DFT results

bare rutile TiO2(110), ligand transfer O* + Hacnac → O-H* + acnac* (acnac = 4-iminopent-2-en-2-olate), which hands acnac to a top Ti atom (originally bonded to 5 O), 1.15 nm² cell
functional: HSE06-D3(BJ)//r²SCAN+rVV10
remark: not checked against measurements; sensitive to the slab's thickness
activation barrier (from the adsorbed state): 0.65 eV
transition-state energy (relative to the separated reactants): -1.49 eV
reverse barrier: 0.39 eV

C1 N4 Si2 (space group Aea2), Bi(C) defect
functional: DD-RSH-CAM
remark: spin-orbit coupling matters here, and is left out; a charge may not be stable; the carriers may be the host's own; this method missed its lab check
transition level above valence band (-1/-2): 5.85 eV
transition level below conduction band (-1/-2): 1.61 eV
transition level above valence band (-2/-3): 6.02 eV
transition level below conduction band (-2/-3): 1.44 eV

an extra Ir atom in hydrogenated amorphous silicon carbide (SiC:H) with 42% H, charge 0, mean over cells' lowest sites
functional: r2SCAN meta-GGA
remark: not checked against measurements; the glass is a bond-switching model; charge or spin leaves the guest in some cells
solution energy (against bulk Ir): 0.72 eV
solution energy (against a free Ir atom): -6.38 eV

Co (space group P63/mmc), cleavage through a sheet of Hf on Co sites in the (0001) plane, 4.78 Hf per nm² or 1 per 4 primitive cells of the plane, neutral cell, cut between atomic planes 1.98 Å apart
functional: r²SCAN+rVV10 on rescaled PBEsol geometries
remark: not checked against measurements
relaxed work of separation (both faces together): 4.52 J/m²

wurtzite BeO (space group P63mc), interstitial In, in the lowest form on its migration path
functional: r2SCAN meta-GGA
remark: a rival form or path lies close; not checked against measurements
lowest principal value of the elastic dipole (positive if it expands the crystal) (charge +1, Fermi level at the valence band top): 29.8 eV
middle principal value of the elastic dipole (positive if it expands the crystal) (charge +1, Fermi level at the valence band top): 33.8 eV
highest principal value of the elastic dipole (positive if it expands the crystal) (charge +1, Fermi level at the valence band top): 48.7 eV

α-cristobalite SiO2(101) surface with 4.9 single silanol groups per nm², band of the antisymmetric Si-C stretch of CH3 bonded to Si (mixed with the rock of CH3 bonded to Si; skeletal bend at Si bonded to two C, N and O; one mode per cell) at the reacting site after the step O-H* + SiMe3(NC4H8) → O-SiMe2(NC4H8)* + CH4, 1.6 nm² surface cell
functional: DFT (PBEsol)
remark: such values missed their lab check in r2SCAN+rVV10; the product may have lower forms
harmonic wavenumber: 790 cm-1

gas-phase dissociative electron attachment e⁻ + ScCl3(NMe3) → ScCl2(NMe3)⁻ + Cl
functional: B2GP-PLYP-D3(BJ)//ωB97X-D3(BJ)
remark: not checked against measurements; a ground state's spin is unsure
thermochemical threshold energy at 0 K: 5.42 eV

Ti(NMe2)4 adsorbed on bare hexagonal La2O3(0001), molecular adsorption, coverage 0.83 nm⁻²
functional: r²SCAN+rVV10
shortest bond from adsorbate N to surface La: 2.73 Å
shortest bond from adsorbate Ti to surface O: 2.00 Å
largest change in Ti-N bond length on adsorption: 0.126 Å
largest change in C-N bond length on adsorption: 0.020 Å

Ru (space group P63/mmc), ordered alloy with As on 1 of 16 Ru sites, neutral Ru15As cell of symmetry P-6m2
functional: r2SCAN meta-GGA
mean lattice constant a (of the host's cell): 2.710 Å
mean lattice constant c (of the host's cell): 4.267 Å

product complex of the gas-phase reaction Al(CH3CH(CH3)O)(CH3)2 + Si(NH2)(OSiH3)3 → Al(CH3CH(CH3)O)(CH3)(NH2) + Si(CH3)(OSiH3)3, singlet; second reactant: a molecular model of an amino group on oxide; surface modeled: silicon oxynitride
functional: ωB97M-V//ωB97X-D3(BJ)
remark: not checked against measurements
enthalpy at 298 K relative to the separated reactants: -126.7 kJ/mol

(CH3)3CNH2* → CH3C(CH2)(CH3)NH2* + H* over Mo(110) carrying 1.1 PhMe/nm², supercell area of 1.75 nm²
functional: harmonic transition-state theory on rev-vdW-DF2
remark: this method missed its lab check on clean surfaces' barriers; may be too fast, as any rise to the separated fragments isn't counted
log10 of the forward rate constant in s⁻¹ (200 °C): 6.8
log10 of the forward rate constant in s⁻¹ (300 °C): 7.7
log10 of the forward rate constant in s⁻¹ (400 °C): 8.4

cubic diamond (C), Mg(C)–S(C), charge -1, spin 1/2, about Cs symmetry, nucleus: Mg with 9 C at 1.80 to 2.34 Å and 1 S at 2.12 Å, part of the defect, 2.12 Å from the atom with the most spin
functional: DD-PBE0 on HSE06 geometries
remark: this charge is never the stable one; probably depends on the cell's size; the isotropic part lacks core polarization
isotropic ²⁵Mg hyperfine coupling a: 0.30 MHz
axial ²⁵Mg hyperfine coupling b (A∥ = a + 2b): -0.11 MHz

amorphous ternary oxide containing indium and gallium in a mole ratio of 1 to 1, O atom (neighbours Ga at 1.92 Å (which has 4 O), In at 2.15 Å (5 O), In at 2.25 Å (6 O), In at 2.34 Å (6 O); 3.96 Å from the defect) at an O vacancy (charge +2; the missing O was bonded to 1 In and 2 Ga; nearest metals Ga at 2.1 Å, In at 2.3 Å, Ga at 2.4 Å, Ga at 3.0 Å and In at 3.5 Å)
functional: r²SCAN ΔSCF
remark: not checked against measurements; a learned potential made the glass; without the cell's charged background, about 0.2 eV higher per unit of positive charge
core-level O 1s binding-energy shift (relative to its element's mean in the defect-free film): 0.19 eV

4H-SiC (space group P63mc), Mg on Si's site next to P on C's site, 4H polytype, charge +1, spin 1, on the quasi-cubic site of C and the quasi-cubic site of Si, about Cs symmetry
functional: HSE06 hybrid DFT
remark: such values missed their lab check; not corrected for spin contamination
zero-field splitting D (spin-spin part only): -2152 MHz
size of the zero-field splitting E (spin-spin part only): 596 MHz

alpha-Al2O3 (space group R-3c), Ga(Al)–Y(Al), charge 0, atom: Ga with 6 O at 1.92 to 2.04 Å, part of the defect
functional: r²SCAN ΔSCF
remark: such values missed their lab check, which had only other elements
core-level Ga 2p binding-energy shift (relative to Ga on Al's site at charge 0): -0.16 eV
initial-state part of the Ga 2p shift (relative to Ga on Al's site at charge 0): -0.15 eV
final-state (screening) part of the Ga 2p shift (relative to Ga on Al's site at charge 0): -0.01 eV

(111) face of bare aluminum, ordered monolayer of the phosphonic acid C6H2F5O3P (R-PO(OH)2 → RPO3H* + ½ H2, R = pentafluorophenyl), 4.15 × 10¹⁴ molecules/cm², 2 per cell
functional: BEEF-vdW on rev-vdW-DF2 geometries
remark: not checked against measurements; a thicker slab binds a little more weakly
reaction energy per molecule (from the uncoated surface and the gas, negative if favourable): -2.46 eV